Crystal & Case & Functional & Remark & Result \\
\hline
α-cristobalite SiO2(101) with 4.9 single silanols per nm² & surface O atom (bonded to Si, and to Hf of the adsorbate; 0.3 Å below the adsorbate-free surface's top heavy atom) beside the adsorbed product of the step O-Hf(OMe)3* + H2S → O-Hf(OMe)2(SH)* + MeOH (earlier: Hf(OMe)4 monomer binds at O-H and loses OMe as MeOH), coverage 0.61 per nm² & PBEsol ΔSCF on r2SCAN+rVV10 geometries & its lab check passed, but had no case like this; the product may have lower forms & O 1s core-electron binding energy (CEBE) from the adsorbate-free substrate's vacuum level on a scale anchored to one measured line 536.84 eV; O 1s core-level shift with respect to the substrate line -1.10 eV \\
reaction of MoF6 with SiHCl3 to form Mo(SiCl3)F5 and HF in the gas phase & - & PBE0-D3(BJ)//ωB97X-D3(BJ) & not checked against measurements & 298 K reaction enthalpy 81.9 kJ mol⁻¹ \\
the gas-phase dissociation InH2(hmds) → InH2 + hmds & hmds: bis(trimethylsilyl)amido & ωB97M-V//ωB97X-D3(BJ) & not checked against measurements & ΔE_diss(0 K) 3.52 eV \\
aqueous half-reaction [Co(C2H8N2)(H2O)4]³⁺ + e⁻ ⇌ [Co(C2H8N2)(H2O)4]²⁺ & ligand, in any protonation state: ethylenediamine & r2SCAN-D4/SMD//B3LYP-D4 with 12 explicit outer waters & the method's mean absolute error on like measurements is 0.30 V & standard potential E° vs. SHE 0.43 V \\
intact In–O bond near the amorphous Al2O3/amorphous InGaZnO4 interface & 3.3 Å into the amorphous InGaZnO4 from interface 2, total charge 0, reaction: In-O + H2O → In-OH + H-O & HSE06 + transition-state theory with a kT/h prefactor & one path at one site in one model; may include a change elsewhere in the stack; not checked against measurements & decadic logarithm of the forward rate constant in 1/s, corrected for zero-point energy, at 125 °C 7.9; decadic logarithm of the forward rate constant in 1/s, corrected for zero-point energy, at 400 °C 10.2 \\
H/InP(110) with 2.7 H atoms nm⁻² adsorbed on the originally clean surface & 1.47 nm² cell & r2SCAN+rVV10 & from a provisional projection & mean H-In ICOHP for added H bonded to 1 In -5.10 eV; mean hydrogen–indium bond order (ICOBI) for added hydrogen bound to 1 In 0.90 \\
Ge–Si bond oxidation by peracetic acid in water (GeHF2–SiH3 cluster model of SiGe) & 3 further explicit waters, etchant at 1 mol/L, multistep oxidation & ωB97M-V/C-PCM//B3LYP-D4 & this method missed its lab check; in ωB97M-V/SMD it lies below a neighboring minimum, so is no barrier from that side & ΔG_TS1 referenced to the separate reactants (Si–O bond making and H transfer, T = 25 °C) 75.9 kJ mol⁻¹ \\
SiH2I2 adsorbate on a distorted, bare cubic TaN(100) slab & coverage 0.65 per nm², intact & rev-vdW-DF2 & may include a relaxation of the slab itself; the thin slab distorts; the surface is metastable, as it has a lower form; at best metastable, as a reacted form is lower in r2SCAN+rVV10 & d_min(I_ads-Ta_surf) 2.93 Å \\
a-In–Ga–Zn–O with cation ratio In:Ga:Zn = 1:4:1 & O atom (bonded to 2 In and 2 Ga; 2.92 Å from the defect) at interstitial H (charge -1; as a hydroxyl; nearest metals Ga at 2.6 Å, In at 2.7 Å, In at 2.8 Å, In at 2.9 Å and Zn at 2.9 Å) & DFT-r2SCAN & not checked against measurements; a learned potential made the glass; metals trap two of the electrons, and in HSE06 such forms are almost never as stable as charge +1; includes a lasting rearrangement of the glass; without the cell's charged background, about 0.2 eV higher per unit of positive charge; with the core hole its sign may differ & initial-state ΔBE(O 1s) vs. the O mean in the defect-free film 0.24 eV; defect-induced initial-state shift in the O 1s binding energy of the same atom -0.33 eV \\
a single Cu adatom on Ta(110) under 3% of biaxial compression & - & r2SCAN+rVV10 & this method missed its lab check on metal adatoms & adsorption energy relative to the free atom (negative = bound) -4.142 eV \\
acid hydrolysis of the Sn–O bond in the SnO2 cluster model Sn(OH)3-OSn(OH)3 by aqueous H3O⁺ & no further explicit waters, etchant at 1 mol/L, hydrolysis & PBE0-D3(BJ)/SMD//B3LYP-D4 & this method missed its lab check; the metal has fewer neighbors than in many solids, so may react far more easily than its film; the metal may hold too few waters; with so few waters the separated reactants lie too high, so the etchant seems too reactive; ωB97M-V's barriers on metals are below measured ones; forms with a further bridge, which can be much lower, were left out & Gibbs energy of activation at 25 °C taken as the largest increase from the reactants or any preceding minimum 44.6 kJ mol⁻¹; log10 of the Eyring rate constant per bond (s⁻¹) at 25 °C and 1 M etchant 5.0 \\
gaseous BiPh & name: phenylbismuth & ωB97M-V//ωB97X-D3(BJ) & - & Bi 6p contribution to the hole orbital after ionisation without geometry relaxation 85 %; C 2p contribution to the hole orbital after ionisation without geometry relaxation 14 %; r.m.s. radius of the orbital that loses an electron on vertical ionisation 2.1 Å \\